CoS4V [Cmmm]
functional: DFT (LDA)
density of states within about 0.2 eV of the Fermi energy: 0.640 states/eV per atom